DFT results

Crystal  Symmetry  System  Method  Remark  Result
MgRuSi4  Fmmm  neutral Mg vacancy, 24-atom cell  DFT (LDA)  -  density of states within about 0.4 eV of the Fermi energy 0.236 states/eV per atom
GaY6Te5  C2/m, No. 12  point defect La_{Y} (site 1 of 2), substitution level 1/18  DFT-HSE06  -  density of states within about 0.4 eV of the Fermi energy 0.367 states/eV per atom
ordered W0.25Mo0.75SeTe  Cm, No. 8  -  rVV10  -  formation energy -0.32 eV atom⁻¹
barium cadmium pyrophosphate (BaCdP2O7)  P-1, No. 2  point defect F_{O} (site 2 of 7), substitution level 1/28  r2SCAN+D3(BJ)  -  total magnetization of the cell 1 μ_B; maximum spin magnetic moment on a single atom 0.124 μ_B
Pb7S2Se2Te3  C2/m  neutral Te-on-Se antisite, 42-atom cell, from the pure elements  DFT-r2SCAN  -  ΔEf 0.44 eV
NbPd5Ag2  I4/mmm  Pt substituting for Pd (next to 4 Ag, 2 Nb and 6 Pd), 1 in 20  r2SCAN+D3(BJ)-ATM  -  density of states within about 0.4 eV of the Fermi energy 0.440 states/eV per atom
BiSc2Te  R-3m, No. 166  neutral point defect Va_{Te}, vs. pure elements, 28 atoms/cell  DFT-HSE06  doubtful: it includes the strain energy of another functional's geometry  ΔEf 3.86 eV
ordered Cd0.75Hg0.25Se  Pmc21, No. 26  (110) surface plane, slab thickness = 11.3 Å  DFT-HSE06  -  E_vac − E_CBM 4.31 eV